First-principles data

Formula & Symmetry & System & Functional & Remark & Result \\
\hline
ordered BeMgS₀.₅Te₁.₅ & Pmm2, No. 25 & - & HISS & - & calculated smallest valence-to-conduction band gap at the same k-point 2.655 eV; harmonic mean of the directional hole effective masses 0.430 m_e; G_Hill 24.03 GPa; VRH Young's modulus 62.88 GPa; VRH Poisson's ratio 0.308; polycrystalline longitudinal sound velocity 4.648 km/s \\
K₃ZnF₆ & P1̄, No. 2 & - & r²SCAN & - & softest optical mode frequency at q = 0 (negative if unstable) 49.28 cm^-1 \\
Cs₃Rb₂CuSb₂ & R3̄m, No. 166 & - & r²SCAN & - & softest optical mode frequency at q = 0 (negative if unstable) 32.44 cm^-1; one-third of the trace of the high-frequency dielectric tensor 6.066; orientationally averaged refractive index in the long-wavelength limit 2.463 \\
ilmenite-type zinc metasilicate & - & -2.25% uniaxial strain along [1-100], other dimensions held & rigid-ion Morse (force field) & without LO-TO splitting & maximum zone-center phonon frequency (no LO-TO splitting) 941 cm^-1 \\